{"compound": "cubic AlMgNiPt", "space_group": "#216", "system": "(110) surface, t_film = 17.0 Å", "method": "r²SCAN-L", "vacuum work function [eV]": 4.33}
{"compound": "cubic BaH6IrNa", "space_group": "#216", "system": "ruthenium dopant on an iridium site, 1 of 4 replaced", "method": "PET-OMat-S (machine-learned potential)", "substitution energy [eV]": 1.54}
{"compound": "Ni6AuCu2Sn3", "space_group": "I4/mmm", "system": "neutral Ni vacancy (8-fold site), 24-atom cell", "method": "PBEsol", "N(E) within ~0.4 eV of EF [states/eV per atom]": 0.580}
{"compound": "monoclinic Al2As6GaIn3", "space_group": "#8", "system": "neutral aluminum-on-arsenic antisite defect (next to 1 Al and 3 In), 36-atom cell, chemical potentials of the pure elements", "method": "LDA", "remark": "doubtful: it includes the strain energy of another functional's geometry", "energy of formation [eV]": 2.57}
{"compound": "monoclinic GaPSbSr2", "space_group": "#11", "system": "(100) surface, t_film = 13.9 Å", "method": "mBEEF", "vacuum work function [eV]": 3.02}
{"compound": "TaCo2P2", "space_group": "P-3m1", "system": "As substituting for P, 1 in 12", "method": "r2SCAN", "N(E) within ~0.4 eV of EF [states/eV per atom]": 0.543}
{"compound": "hexagonal BaGa3", "space_group": "#194", "method": "r2SCAN", "lattice parameter a [angstrom]": 7.329, "c [angstrom]": 4.492, "volumetric mass density [g/cm3]": 5.506, "average nearest-neighbour interatomic distance [angstrom]": 2.934, "shortest interatomic distance d_min [angstrom]": 2.760}
{"compound": "Rb2CdSnTe4", "space_group": "I-42m", "method": "LDA", "electron effective mass [m0]": 0.34}
{"compound": "tetragonal BiGaPd2Ti2", "space_group": "#122", "system": "(110) surface, t_film = 4.3 Å", "method": "r²SCAN+D3(BJ)", "E_vac − E_CBM [eV]": 4.16}
{"compound": "orthorhombic ordered MgS0.5Se0.5", "space_group": "#59", "system": "(010) surface, t_film = 10.6 Å", "method": "SCAN", "remark": "doubtful: it includes the strain energy of another functional's geometry", "E_surf [J/m²]": 0.43}
{"compound": "triclinic H3Sn2PCO3Cl2", "space_group": "#2", "system": "germanium dopant on a phosphorus site, 1 of 4 replaced", "method": "HISS", "computed maximum gap around the Fermi energy [eV]": 2.928, "computed E_LUMO − E_HOMO [eV]": 1.485, "net spin magnetisation per cell [μ_B]": 1, "highest spin magnetic moment among all atomic sites [μ_B]": 0.215}
{"compound": "tetragonal Ag3AuLa2Y6", "space_group": "#107", "method": "MACE-MPA-0 (machine-learned potential)", "highest Γ-point phonon frequency of the simulation cell [cm⁻¹]": 119.7, "energy of mixing ΔE_mix (reference states: LaY3Ag2 and LaY3Au2, both in space group P4/mmm) [meV atom⁻¹]": -0.370}